{"compound": "hexagonal In1 Li2 Si1", "space_group": "No. 194", "system": "pressurized to 2 GPa", "method": "PET-MAD-S 1.6 (machine-learned potential)", "volume [Å³ per atom]": 19.1}
{"compound": "cubic Mo1 Ni1 Ta1 W1", "space_group": "No. 216", "method": "DFT-LDA", "density of states within about 0.2 eV of the Fermi level [states/eV per atom]": 1.145, "mean Fermi velocity [10⁵ m/s]": 2.751}
{"compound": "rhombohedral Bi1 Li2 Nb1 O6", "space_group": "No. 148", "system": "+2.25% (0001) biaxial strain", "method": "DFT (PBE)", "static dielectric constant": 71.3}
{"compound": "Li8HfO6", "space_group": "R-3", "method": "revTPSS", "remark": "doubtful: it includes the strain energy of another functional's geometry", "formation energy [eV per atom]": -2.28}
{"compound": "rhombohedral Ca1 Li2 O6 Si2", "space_group": "No. 148", "method": "MACE-MPA-0 (machine-learned potential)", "remark": "without LO-TO splitting", "highest zone-center phonon [cm⁻¹]": 1035}
{"compound": "rhombohedral Pb7 Si1 Sn2", "space_group": "No. 160", "method": "MACE-MPA-0 (machine-learned potential)", "lowest optical phonon at the zone centre (negative if imaginary) [cm⁻¹]": 13.08}
{"compound": "trigonal C1 Ge1 Sn1 V1", "space_group": "No. 156", "method": "r2SCAN+rVV10", "remark": "not the ground state; doubtful: it includes the strain energy of another functional's geometry", "formation energy [eV per atom]": 0.64}
{"compound": "trigonal C1 Hf2 N1 Ti4", "space_group": "No. 164", "method": "PET-OMat-S (machine-learned potential)", "formation energy [eV per atom]": -0.70}
{"compound": "WRe", "space_group": "Cmmm", "system": "+2% biaxial strain in the (100) plane, other dimensions held", "method": "DFT (PBE)", "remark": "doubtful: differences from other cells or methods may come from unequal k-meshes, smearings or other settings", "lowest optical phonon at the zone centre (negative if imaginary) [cm⁻¹]": 84.24}
{"compound": "D023 Pd₃Tl", "system": "(110) biaxial strain, ε∥ = +1.5%, ε⊥ = 0", "method": "MS2", "remark": "doubtful", "density of states within about 0.2 eV of the Fermi level [states/eV per atom]": 0.379}
{"compound": "tetragonal ordered Sc₀.₅In₀.₅N", "space_group": "No. 123", "method": "GW (G0W0 from PBE)", "calculated band gap [eV]": 0.83}
{"compound": "hexagonal C1 N3 Nb2 Ta2", "space_group": "No. 187", "method": "r2SCAN meta-GGA", "remark": "doubtful", "density of states within about 0.2 eV of the Fermi level [states/eV per atom]": 0.361}
{"compound": "monoclinic Al2 C2 Ca1", "space_group": "No. 10", "method": "DFT (PBE)", "lowest optical phonon at the zone centre (negative if imaginary) [cm⁻¹]": 157.8}
{"compound": "orthorhombic Fe1 Ni6 Pt1", "space_group": "No. 63", "method": "DFT (PBE)", "calculated band gap [eV]": 0.00}
{"compound": "orthorhombic Ag3 Bi2 Cu3", "space_group": "No. 25", "method": "DFT (PBE)", "density [g/cm³]": 10.10, "mean distance to the nearest neighbour [Å]": 2.740, "lattice constant a [Å]": 4.478, "lattice constant b [Å]": 5.841, "lattice constant c [Å]": 5.862, "mean distance from the Bi site to its 12 nearest neighbours [Å]": 3.120}
{"compound": "Bi2 Se1 Te2", "system": "freestanding sheet", "method": "DFT (PBEsol)", "remark": "doubtful", "ionization energy [eV]": 5.87}